{"compound": "tetragonal KIn2CP", "space_group": "P4mm", "method": "DFT-LDA", "remark": "doubtful: it relaxed to a cell whose proportions differ from the given one's by over 8%", "lowest optical phonon at the zone centre (negative if imaginary) [cm⁻¹]": 62.57}
{"compound": "tetragonal Ba2SeS", "space_group": "P4/mmm", "system": "+3.6% biaxial strain in the (001) plane, other dimensions held", "method": "DFT (PBEsol)", "lowest optical phonon at the zone centre (negative if imaginary) [cm⁻¹]": 53.72}
{"compound": "monoclinic ZrIr3Si3Ge", "space_group": "Pm", "method": "PET-MAD-S 1.6 (machine-learned potential)", "lowest optical phonon at the zone centre (negative if imaginary) [cm⁻¹]": 45.21}
{"compound": "cubic BaPb3", "space_group": "Pm-3m", "method": "DFT-LDA", "lowest optical phonon at the zone centre (negative if imaginary) [cm⁻¹]": -35.82}
{"compound": "tetragonal perovskite KNbO3", "system": "+0.8% uniaxial strain along [100]", "experimental value": "unstrained KNbO3 (Amm2): electronic permittivity 4.69, refractive index 2.2 (single crystal, at 633 nm)", "method": "r²SCAN+D3(BJ)", "lowest optical phonon at the zone centre (negative if imaginary) [cm⁻¹]": -178.8, "mean electronic relative permittivity": 5.190, "long-wavelength refractive index (mean over directions)": 2.278}
{"compound": "tetragonal ZrTiPd2Sn2", "space_group": "P-4m2", "system": "at 4 GPa", "method": "DFT (r2SCAN)", "lowest optical phonon at the zone centre (negative if imaginary) [cm⁻¹]": 105.1}
{"compound": "δ′-NbN", "method": "DFT (PBEsol)", "lowest optical phonon at the zone centre (negative if imaginary) [cm⁻¹]": 176.0}
{"compound": "hexagonal Ge3Sn3N8", "space_group": "P-6", "method": "DFT (PBE)", "lowest optical phonon at the zone centre (negative if imaginary) [cm⁻¹]": -73.82}
{"compound": "WS2", "system": "ultrathin sheet", "method": "revPBE", "lowest optical phonon at the zone centre (negative if imaginary) [cm⁻¹]": 284.0}
{"compound": "rhombohedral GaP", "space_group": "R-3m", "system": "-1% biaxial strain in the (11-20) plane", "method": "DFT (PBEsol)", "lowest optical phonon at the zone centre (negative if imaginary) [cm⁻¹]": 65.99}
{"compound": "O3-NaScO2", "system": "-1.2% uniaxial strain along [0001]", "method": "DFT (PBE)", "lowest optical phonon at the zone centre (negative if imaginary) [cm⁻¹]": 165.9}
{"compound": "PtS2", "space_group": "P-3m1", "system": "+1.6% uniaxial strain along [1-100]", "method": "DFT-LDA", "lowest optical phonon at the zone centre (negative if imaginary) [cm⁻¹]": 287.9}
{"compound": "rhombohedral Zr3N", "space_group": "R-3c", "system": "-2.25% biaxial strain in the (0001) plane, other dimensions held", "method": "DFT (PBEsol)", "lowest optical phonon at the zone centre (negative if imaginary) [cm⁻¹]": 109.3}
{"compound": "hcp Pd", "space_group": "P63/mmc", "method": "PET-OMat-S (machine-learned potential)", "lowest optical phonon at the zone centre (negative if imaginary) [cm⁻¹]": 71.38}
{"compound": "monoclinic InSe", "system": "at 1.5 GPa", "method": "PET-OMat-S+D3(BJ) (machine-learned potential)", "remark": "doubtful", "lowest optical phonon at the zone centre (negative if imaginary) [cm⁻¹]": 19.18}
{"compound": "L12 TiCo3", "space_group": "Pm-3m", "method": "DFT (r2SCAN)", "remark": "doubtful", "lowest optical phonon at the zone centre (negative if imaginary) [cm⁻¹]": 183.3}